Computed values

Within r2SCAN molecular dynamics, the recoil ejection of WCl from the surface of surface obtained by adding 3.5 Cl atoms per nm² to bare W(110) (kick along the outward normal to the group WCl as a whole with ligands that it shared with its neighbours, which has 10 W-W and 2 Cl-W bonds to the surface and whose W lies 1.91 Å below the highest atom, 0.85 nm² cell at 0 K, one trajectory after a recoil of 12.74 eV) is found to have a gain in potential energy (at 16.14 fs) of 1.34 eV, a gain in potential energy (at 33.46 fs) of 2.97 eV, a gain in potential energy (at 52.17 fs) of 4.62 eV, a gain in potential energy (at 71.94 fs) of 6.40 eV, a gain in potential energy (at 94.35 fs) of 7.54 eV and a gain in potential energy (at 124.47 fs) of 9.31 eV.
Within transition-state theory on ωB97M-V//r2SCAN+rVV10 with a CCSD(T) cluster correction, the reaction O-H* + O-SiHMe2* → (O)2SiMe2* + H2 (later ligand exchange; following O-H* + SiH2Me2 → O-SiHMe2* + H2; the grafted Si is bonded to one O of the surface) on amorphous SiO2 surface bearing 4.1 OH groups per nm² (1.45 nm² cell) (remark: r2SCAN+rVV10 missed its lab check on barriers; one patch of a glass that a learned potential made) is found to have a log10 of the rate constant of crossing the barrier in s⁻¹ (100 °C) of -11.9, a log10 of the rate constant of crossing the barrier in s⁻¹ (200 °C) of -7.0, a log10 of the rate constant of crossing the barrier in s⁻¹ (300 °C) of -3.9 and a log10 of the rate constant of crossing the barrier in s⁻¹ (400 °C) of -1.7.
The reaction O-Ta(NMe2)4* + H2O → O-Ta(NMe2)3(OH)* + HNMe2 (co-reactant's ligand exchange; following O-H* + Ta(NMe2)5 → O-Ta(NMe2)4* + HNMe2; the grafted Ta is bonded to two O of the surface) on monoclinic ZrO2(001) hydroxylated to 7.5 bridging OH/nm² (1.07 nm² cell) was studied in RPBE//r2SCAN+rVV10 (remark: r2SCAN+rVV10 missed its lab check on barriers; a higher saddle may lie on the way; the barrier may be largely the molecule's release from another site; the saddle covers only a later part of the step), where its activation barrier (from the adsorbed state) equals 0.57 eV and its transition-state energy (relative to the separated reactants) equals 0.57 eV.
Within ωB97X-D3(BJ), the transition state for gas-phase oxidative addition of HBr to CuCl to give CuHBrCl (triplet path) is found to have a magnitude of the imaginary frequency of 413 cm-1, a total Hirshfeld charge on the first reactant's atoms of 0.01 e and a net spin population on the first reactant's atoms of 1.68.
Within r2SCAN, N replacing S paired with Ta replacing Mo in molybdenite (molybdenum disulfide) [P63/mmc] (2H polytype, at the measured lattice, charge 0) (remark: such values missed their lab check, which had only other elements) is found to have an initial-state S 2p binding-energy shift from the perfect crystal (one atom 4.0 Å from the defect's centre) of -0.12 eV, an initial-state S 2p binding-energy shift from the perfect crystal (one atom 4.1 Å from the defect's centre) of -0.12 eV and an initial-state Mo 3d binding-energy shift from the perfect crystal (one atom 4.1 Å from the defect's centre) of -0.10 eV.
an O vacancy near the interface of SiO2 on relaxed Si0.5Ge0.5(001) (0.0 Å into the amorphous SiO2 from interface 1, at a site bonded to 2 Si) was studied in r2SCAN (remark: one site in one model; one charge is only metastable; the same calculation in HSE06 missed its lab check), where its transition level above valence band of Si0.5Ge0.5 (0/-1) equals 3.10 eV, its transition level above valence band of Si0.5Ge0.5 (0/-2) equals 2.01 eV and its transition level above valence band of Si0.5Ge0.5 (-1/-2) equals 0.92 eV.
the ZrB2/o-ZrO2/ZrB2 stack in short circuit ((001)-oriented Pca2_1 film, B-terminated (0001) electrodes) (8 cation planes thick, AlB2-type ZrB2 strained to fit the film, abrupt single-domain model, polarization counted from cubic fluorite) was studied in PBEsol on r2SCAN+rVV10 geometries (remark: the same calculation in HSE06 missed its lab check), where its electron barrier (interface that the polarization points toward) equals 1.82 eV and its hole barrier (interface that the polarization points toward) equals 2.07 eV.
Within RPBE-D3//r2SCAN+rVV10, atomic N adsorbed on fluorinated rutile GeO2(110), with 5.6 terminal F and 5.6 bridging F per nm² (coverage 0.93 per nm²) (remark: not checked against measurements; depends on the slab's thickness; at best metastable, as a reacted form is lower in r2SCAN+rVV10) is found to have an adsorption energy (negative if bound) of -0.07 eV and an adsorption energy (against half a free N2 molecule) of 4.99 eV.